DFT results

| crystal | symmetry | system | theory | remark | average distance between the defect C atom and 3 neighboring In atoms [Å] | net integrated spin magnetization [Bohr magnetons] |
|---|---|---|---|---|---|---|
| bixbyite indium oxide | Ia-3 | O vacancy next to C replacing O, defect charge 0, C1 point symmetry | DFT-r2SCAN | the defect has a further local mode, which wasn't calculated | 2.127 | 0 |